Calculated properties

At the r2SCAN level, orthorhombic CoNi2Te4 in Imma shows a Ni 3d projected DOS at the Fermi level (states/eV per Ni atom) of 0.43, a Co 3d projected DOS at the Fermi level (states/eV per Co atom) of 0.37, a Te 5s projected DOS at the Fermi level (states/eV per Te atom) of 0.015 and a Te 5p projected DOS at the Fermi level (states/eV per Te atom) of 0.34.

According to r2SCAN+rVV10, tetragonal FrLiS in P4/nmm has a mean atomic volume of 26.8 Å^3/atom.